| Crystal | Symmetry | System | Functional | Remark | Result |
|---|---|---|---|---|---|
| CaVO₃ | - | (100) thin film, ~8 Å thick, outermost O replaced by S | DFT-PBEsol | - | largest local spin magnetic moment μ_spin 1.096 μ_B |
| alpha-molybdenum trioxide | - | iron substitutional on molybdenum, x_Fe = 12.5% | r2SCAN+rVV10 | doubtful | largest local spin magnetic moment μ_spin 1.732 μ_B |
| PuWC₂ | Pnma | - | DFT-PBEsol | doubtful: differences from other cells or methods may come from unequal k-meshes, smearings or other settings | largest local spin magnetic moment μ_spin 3.585 μ_B |
| Sr2CaWN4 | Pmn21 | neutral N vacancy (site 1 of 3), 32-atom cell | r2SCAN+rVV10 | doubtful: the result may have an error that comes from the set-up or the analysis | largest local spin magnetic moment μ_spin 0.036 μ_B |
| FeBi2F8 | C2/m | - | DFT-PBEsol | - | largest local spin magnetic moment μ_spin 3.427 μ_B |
| TiNbNi₂Zn₂ | - | (101̄0) thin film, ~15 Å thick, outermost Ni replaced by Co | DFT-PBEsol | doubtful | largest local spin magnetic moment μ_spin 0.274 μ_B |
| NdTeCl | P4/nmm | (001) surface, 8.0 Å film | DFT-PBEsol | - | largest local spin magnetic moment μ_spin 3.018 μ_B; N(E) within ~0.2 eV of E_F 1.296 states/eV per atom; spin polarisation near the Fermi level 92.46 % |
| Rb₂LiCrBr₆(101̄0) slab | P3̄m1 | 18.9 Å thick film | MS1 | - | largest local spin magnetic moment μ_spin 2.958 μ_B |
| EuCoO₃ perovskite(001) slab | - | 10.5 Å thick film | hybrid DFT (HSE06) | - | largest local spin magnetic moment μ_spin 5.998 μ_B |
| Mg₂InCr₃S₈ | R3̄m | - | r2SCAN+rVV10 | not the ground state | largest local spin magnetic moment μ_spin 2.909 μ_B |
| Cs2CdNiF6 | Fm-3m | - | HLE16 | not the ground state | largest local spin magnetic moment μ_spin 1.648 μ_B |
| TaNb2MoS8 | P-6m2 | neutral Nb interstitial, 48-atom cell | r2SCAN+D3(BJ) | - | largest local spin magnetic moment μ_spin 0.509 μ_B |